DFT results

At the DFT-PBEsol level, a (110) film of Sc3AuAl2 (about 10 Å thick) shows an E_vac − E_F of 3.72 eV.
At the DFT-PBEsol level, Ag5Au3O8 (P-1) (remark: doubtful: it relaxed to a cell whose proportions differ from the given one's by over 8%) shows a volume of 14.9 Å³ per atom.
According to r²SCAN+D3(BJ), PdNb2S3Se3 (Cm) has a formation energy per atom of -0.92 eV per atom.
According to DFT (LDA), the (110) surface of zinc oxide (ZnO) (I4cm) (13.5 Å thick film) has an electron affinity χ of 5.04 eV. Experimentally, ZnO (P63mc) has an electron affinity of 4.5 eV.
At the r²SCAN+D3(BJ) level, a nanosheet of MgZnBi (C2/m) (layer count 2) shows a calculated electronic band gap of 0.00 eV.
At the SevenNet-0+D3(BJ) (machine-learned potential) level, Cu2ZnSiO4 (C2/m) shows a lowest Γ-point phonon frequency excluding acoustic modes (imaginary reported as negative) of 107.3 1/cm.
According to DFT-r2SCAN, a nanosheet of indium monosulfide (InS) has an electron affinity χ of 4.47 eV.
At the DFT-PBEsol level, a neutral missing sulfur atom (V_S) (next to 2 Pb, 3 Rb and 1 Th) in Rb2ThPbS4 (P2/m) (32-site supercell, all Δμ = 0 relative to the elemental phases) shows a formation energy of 3.61 eV.
At the SCAN level, Fe6SiGe2 (P-62m) shows a net magnetization of 1.45 Bohr magnetons per atom.
According to DFT-PBEsol, Cu3AgZn2Ge2Se8 (C2) has an excess enthalpy over a mechanical mixture of I-42m Ag2ZnGeSe4 and I-42m Cu2ZnGeSe4 of 5.230 meV per atom.
According to DFT-PBEsol, the (110) surface of nickel monoboride (NiB) (Pnma) (7.8 Å thick film) has a D(E) averaged from about 0.2 eV below to about 0.2 eV above E_F of 0.396 states/eV per atom.
At the DFT-r2SCAN level, the (110) surface of VRh4Pt4 (I4/mmm) (17.3 Å film) shows a specific surface energy of 2.08 J m⁻².